- gaseous In(NCO), name: (isocyanato)indium: binary-encounter-Bethe (BEB) theory on Hartree-Fock orbitals with an ωB97M-V threshold (remark: this method missed its lab check) peak electron-impact total ionization cross section (TICS) 8.23 Å²
- gaseous TaF5(thf), name: pentafluoro(tetrahydrofuran)tantalum: binary-encounter-Bethe (BEB) theory on G0W0 levels//ωB97X-D3(BJ) (remark: not checked against measurements) peak electron-impact total ionization cross section (TICS) 21.1 Å², electron energy at the ionization cross section maximum 98 eV
- gaseous Co(NO), name: nitrosylcobalt: binary-encounter-Bethe (BEB) theory on Hartree-Fock orbitals with an ωB97M-V threshold (remark: not checked against measurements; its ionization threshold is unsure; Hartree-Fock's electronic state differs from DFT's, so it's rougher; a ground state's spin is unsure; spin-contaminated; lacks the spin-orbit correction) peak electron-impact total ionization cross section (TICS) 6.86 Å²
- gaseous GeH3(NHtBu), name: (tert-butylamino)germane: binary-encounter-Bethe (BEB) theory on G0W0 levels//ωB97X-D3(BJ) (remark: this method missed its lab check) peak electron-impact total ionization cross section (TICS) 18.9 Å²